DFT results

* wurtzite GaN with Sc on 33.3% of the cation sites, stress-free, one quasi-random Ga32Sc16N48 cell: PBEsol (remark: not checked against measurements) squared thickness-mode coupling factor k_t² 9.6 %
* (Li, Hf)-codoped w-GaN with Li on 8.33% and Hf on 16.7% of cation sites, zero external stress, random alloy modelled by one Ga36Hf8Li4N48 SQS: r2SCAN (remark: not checked against measurements) squared thickness-mode coupling factor k_t² 7.1 %
* wurtzite AlN with Lu on 8.33% of the cation sites, (0001) film at -2% biaxial strain, one quasi-random Al44Lu4N48 cell: r2SCAN (remark: the same calculation in r2SCAN+rVV10 missed its lab check) squared thickness-mode coupling factor k_t² 4.6 %
* wurtzite GaN with B on 16.7% of the cation sites, stress-free, one quasi-random Ga40B8N48 cell: r2SCAN (remark: not checked against measurements; functionals disagree widely) squared thickness-mode coupling factor k_t² 0.0 %
* columnar-ordered Sc-substituted wurtzite GaN (Sc on 16.7% of cation sites, filled columns parallel to the c axis), no applied stress or strain, modeled with a Ga40Sc8N48 cell: PBEsol (remark: not checked against measurements) squared thickness-mode coupling factor k_t² 4.0 %
* (B, Gd)-codoped w-AlN with B on 4.17% and Gd on 4.17% of cation sites, zero external stress, random alloy modelled by one Al44B2Gd2N48 SQS: LDA (remark: the same calculation in r2SCAN+rVV10 missed its lab check) squared thickness-mode coupling factor k_t² 7.8 %
* cation-deficient wurtzite Al0.75Sc0.25N with 2.08% of cation sites vacant to compensate Ge on 6.25% of cation sites, zero external stress, random alloy modelled by one Al32Sc12Ge3N48 SQS: r²SCAN+rVV10 (remark: this method missed its lab check) squared thickness-mode coupling factor k_t² 15.1 %
* cation-deficient wurtzite ZnO with 2.08% of cation sites vacant to compensate Sc on 4.17% of cation sites, zero external stress, random alloy modelled by one Zn45Sc2O48 SQS: r²SCAN+rVV10 (remark: not checked against measurements; functionals disagree widely) squared thickness-mode coupling factor k_t² 19.6 %
* wurtzite Al0.75Sc0.25N with Mg on 4.17% of the cation sites and Hf on 4.17% of the cation sites, stress-free, one quasi-random Al32Sc12Hf2Mg2N48 cell: LDA (remark: the same calculation in r2SCAN+rVV10 missed its lab check) squared thickness-mode coupling factor k_t² 23.0 %
* wurtzite Al0.67Sc0.33N with 8.33% Mg on the cation sublattice and 8.33% O on the anion sublattice, zero external stress, random alloy modelled by one Al28Sc16Mg4N44O4 SQS: r²SCAN+rVV10 (remark: this method missed its lab check) squared thickness-mode coupling factor k_t² 27.4 %
* (B, Gd)-codoped w-AlN with B on 8.33% and Gd on 8.33% of cation sites, zero external stress, random alloy modelled by one Al40B4Gd4N48 SQS: LDA (remark: the same calculation in r2SCAN+rVV10 missed its lab check) squared thickness-mode coupling factor k_t² 8.3 %
* wurtzite AlN with Gd on 16.7% of the cation sites, (0001) film at -3% biaxial strain, one quasi-random Al40Gd8N48 cell: r²SCAN+rVV10 (remark: this method missed its lab check) squared thickness-mode coupling factor k_t² 2.8 %